Computed values

amorphous 2:1:1 indium-gallium-zinc oxide, In atom (bonded to 5 O; 3.91 Å from the defect) at interstitial H (charge -1; as a hydroxyl; nearest metals In at 2.8 Å, In at 2.8 Å, In at 2.9 Å, In at 3.0 Å and In at 3.1 Å) | LAK on r2SCAN geometries (remark: such values missed their lab check, which had only other elements; a learned potential made the glass; it may ionize in a larger cell; metals trap two of the electrons, and in HSE06 such forms are almost never as stable as charge +1; includes a lasting rearrangement of the glass) | indium-115 quadrupolar coupling C_Q 195 MHz
amorphous HfO2 with 6.7 OH per nm², reaction O-H* + Hf(MeCp)2Me(OMe) → O-Hf(MeCp)2(OMe)* + CH4 (Hf(MeCp)2Me(OMe) = methoxo(methyl)bis(methylcyclopentadienyl)hafnium) at a full inhibitor layer of butanethiol (bound by BuSH + OH* → C4H9S* + H2O; 3.3 per nm²), less one molecule per cell,, 1.19 nm² cell, gas at 10 Pa | transition-state theory on optB88-vdW//r2SCAN+rVV10 (remark: not checked against measurements; one patch of a glass that a learned potential made; with estimated vibrations) | log10 of the net rate per site in s⁻¹ at 150 °C, for this reaction in the absence of competing ones 1.6 | log10 of the net rate per site in s⁻¹ at 250 °C, for this reaction in the absence of competing ones 0.3 | log10 of the net rate per site in s⁻¹ at 350 °C, for this reaction in the absence of competing ones -0.6
a-Si3N4 surface bearing 4.3 NH2 groups and 4.3 NH groups per nm², reaction [C6H5S]* + MoCl5 → Cl* + [C6H5S]MoCl4 at a full inhibitor layer of benzenethiol (bound by PhSH + NH2* → C6H5S* + NH3; 3.4 per nm²), less one molecule per cell,, 1.16 nm² slab cell, gas phase at 10 Pa | transition-state theory on r2SCAN+rVV10 (remark: not checked against measurements; from a constrained structure, not a true saddle; its edge-sharing tetrahedra may be unusually reactive; one patch of a glass that a learned potential made; the slab has a lower form; with estimated vibrations) | log10 of the forward prefactor in s⁻¹ at 400 °C, with the adsorbed state as the initial state 13.2 | log10 of the rate constant from the adsorbed state in s⁻¹ at 400 °C -3.7
monoclinic Ga2O3, pair made of Mg replacing Ga and the O vacancy, charge 0, spin 1/2, on the O site with 3 Ga at a mean 1.91 Å and the Ga site with 6 O at a mean 2.00 Å, about C1 symmetry, nucleus: Mg with 5 O at 1.96 to 2.11 Å, part of the defect, 3.45 Å from the atom with the most spin | HSE06 (remark: this charge is never the stable one; the isotropic part lacks core polarization) | magnesium-25 hyperfine interaction along the principal axis of weakest coupling -2.41 MHz | ²⁵Mg A-tensor eigenvalue ranked second by absolute value -2.43 MHz | magnesium-25 hyperfine interaction along the principal axis of strongest coupling -3.95 MHz
Ca and Ge co-doped wurtzite AlN (8.33% and 8.33% of cation sites, respectively), cell and ions relaxed to zero stress, single Al40Ca4Ge4N48 SQS cell | r²SCAN | longitudinal acoustic velocity along c (open circuit) 10.07 km/s
periclase (MgO), Co replacing Mg, minimum-energy configuration at every charge state | HSEsol (remark: not checked against measurements) | charge-state -1 relaxation volume, Fermi level pinned to the valence band edge 2.9 Å³ | trace of the relaxation volume tensor for q = -1, EF at the CBM -7.2 Å³
amorphous phase of InGaZnO4 (3 K/ps quench), O atom (bonded to 2 In and 1 Zn; 2.99 Å from the defect) at an O vacancy holding one H (charge +1; as H on metal; the missing O was bonded to 1 In, 1 Ga and 2 Zn; nearest metals Ga at 1.9 Å, Zn at 2.1 Å, Zn at 2.5 Å, In at 2.6 Å and Ga at 3.5 Å) | r²SCAN (remark: such values missed their lab check; a learned potential made the glass) | electric quadrupole coupling constant C_Q of the O-17 nucleus 5.57 MHz | EFG tensor asymmetry 0.53
CHNH2(ads) → CHNH(ads) + H(ads) on the Pt(111) surface | harmonic transition-state theory on optB88-vdW//rev-vdW-DF2 (remark: the same calculation in rev-vdW-DF2 missed its lab check on barriers) | log10 of the forward rate constant in s⁻¹ at 200 °C 4.8 | log10 of the forward rate constant in s⁻¹ at 300 °C 6.3 | log10 of the forward rate constant in s⁻¹ at 400 °C 7.4 | log10 of the reverse reaction rate per site in s⁻¹ at unit coverages and 300 °C 5.6
the gas-phase ion-pair formation e⁻ + AsOBr3 → AsOBr2⁺ (rearranged) + Br⁻ + e⁻ | B2GP-PLYP-D3(BJ)//ωB97X-D3(BJ) (remark: not checked against measurements) | thermodynamic threshold energy at 0 K 7.99 eV
cation-anion co-doped m-HfO2 (P21/c), Sc on 3.12% of cation sites, F on 1.56% of anion sites, cell and ions relaxed to zero stress, single Hf31ScO63F SQS cell | r2SCAN+rVV10 | volumetric mass density 10.003 g/cc | effective phonon frequency of the polar modes 347 cm⁻¹
ZB GaAs, B replacing As, in the q = -2 charge state | r²SCAN (remark: such values missed their lab check, which had only other elements; one k-point can split like atoms by about 0.3 eV) | mean initial-state Ga 2p binding energy shift of 4 atoms at 2.1 Å from the defect centre, relative to the pristine crystal -1.02 eV
amorphous 1:1:2 indium-gallium-zinc oxide, O atom (bonded to 1 In and 2 Zn; 3.98 Å from the defect) at interstitial H (charge -1; as a hydroxyl; nearest metals Ga at 2.5 Å, In at 2.7 Å, Ga at 2.8 Å, In at 3.0 Å and Zn at 3.1 Å) | r²SCAN (remark: such values missed their lab check; a learned potential made the glass; the structure isn't a minimum in HSE06; metals trap two of the electrons, and in HSE06 such forms are almost never as stable as charge +1; includes a lasting rearrangement of the glass; the sign means little, as η is near 1) | electric quadrupole coupling constant C_Q of the O-17 nucleus 5.02 MHz | EFG tensor asymmetry 0.95
gas-phase reaction MoO2Cl2 + SiH4 → MoO2HCl + SiH3Cl | PBE0-D3(BJ) (remark: not checked against measurements) | reaction enthalpy ΔHr at T = 298 K 48.8 kJ/mol | entropy of reaction at 298 K and 1 bar 23 J/(mol K)
surface decomposition of AlH(CH3)Cl* to AlH(CH3)* + Cl* on the Al termination of RuAl(100) | RPBE//rev-vdW-DF2 (remark: this method puts whole depositions too far uphill) | ΔE_rxn (species adsorbed separately) 0.43 eV
polar Pca2₁ Hf0.5Zr0.5O2 with cation-site fractions of 12.5% Al and 12.5% Nb, at zero stress, one Hf12Zr12Al4Nb4O64 SQS realization, spatially uniform switching, roles of polar and spacer layers exchanged | HSE06 on r2SCAN+rVV10 geometries | computed energy gap (at the transition state) 4.81 eV
HfSi2 (Cmcm), interstitial Hf | RPBE + dilute-defect thermodynamics (remark: not checked against measurements) | effective energy of formation of the defect at low temperature, stoichiometric crystal 5.99 eV
RhH(PF3)3(ads) → Rh(PF3)3(ads) + H(ads) on the Rh(111) surface | harmonic transition-state theory on r2SCAN+rVV10//rev-vdW-DF2 (remark: the same calculation in rev-vdW-DF2 missed its lab check on barriers; the slab's lower magnetic state isn't used) | log10 of the forward rate constant in s⁻¹ at 200 °C 12.9 | log10 of the forward rate constant in s⁻¹ at 300 °C 12.9 | log10 of the forward rate constant in s⁻¹ at 400 °C 12.9
adsorbed BH2 on Cu(111) | rev-vdW-DF2 | smallest bond length between B of the adsorbate and Cu of the surface 2.03 angstrom | smallest bond length between H of the adsorbate and Cu of the surface 1.74 angstrom | longest B-H bond length in the adsorbate 1.27 angstrom
interstitial F in a stack of monoclinic HfO2(010) between TiN(001) electrodes, 9.2 Å from the electrode's outer plane at interface 1, in the monoclinic HfO2, 9.4×10¹³ per cm² | r²SCAN (remark: one site in one model; the defect moves or rebonds away from this site) | charge state q(EF = EF,electrode) -1 e | number of electrons transferred from the defect to the electrode (Bader) -0.44 | Q_Bader(F) -0.80 e | closest-neighbor bond length of the F atom, to Hf 2.12 angstrom
hydroxylated anatase TiO2(001), with 4.7 terminal OH per nm², O atom (bonded to H and C, and to Ti of the surface) of intact adsorbed iPrOH, coverage 0.78 per nm² | r2SCAN ΔSCF on r2SCAN+rVV10 geometries (remark: not checked against measurements; the real surface's full reconstruction is left out) | core-level O 1s binding-energy shift (relative to O bonded to H and C in gaseous iPrOH) 0.32 eV | initial-state part of the O 1s shift (relative to O bonded to H and C in gaseous iPrOH) 2.25 eV | final-state (screening) part of the O 1s shift (relative to O bonded to H and C in gaseous iPrOH) -1.93 eV
AlN(10-10), with one F on each top Al and one H on each top N, after replacing 6.5 N per nm² by 3 F each, reaction N(surface) + 3 HF(g) → 3 F(surface) + NH3(g), 0.93 nm^2 surface supercell | rev-vdW-DF2//r2SCAN+rVV10 (remark: not checked against measurements; a rebuilt layer, which a real surface needn't reach) | avg. reaction energy, zero to current coverage -3.03 eV | average reaction energy from 4.3 per nm² to this coverage -3.75 eV
gas-phase reaction Ru(cyclo[CHCHCHCHN])(EtCp) + Si(OH)(OSiH3)3 → Ru(EtCp)(OH) + Si(OSiH3)3(cyclo[NCHCHCHCH]), second reactant: a molecular model of a lone silanol; surface modeled: silica | PW6B95-D3(BJ)//ωB97X-D3(BJ) (remark: not checked against measurements) | enthalpy change of the reaction at 298 K 220.4 kJ/mol
gas-phase oxidative addition RhCp(CO) + CH3OH → RhH(CH3O)Cp(CO) | PBE0-D3(BJ)//ωB97X-D3(BJ) (remark: the same calculation in ωB97M-V missed its lab check on activation energies) | enthalpic barrier at 298 K from infinitely separated reactants along the singlet reaction path 3.1 kJ/mol
two-atom system of uncharged Ar and Cu in free space, classical trajectories on the repulsive branch of the lowest potential curve found, Ar impinging on stationary Cu, laboratory impact energy | scalar-relativistic r2SCAN (remark: not checked against measurements) | Sn(E = 163 eV) 242 eV Å² | Sn(E = 489 eV) 429 eV Å² | Sn(E = 1629 eV) 762 eV Å² | Sn(E = 4886 eV) 1100 eV Å²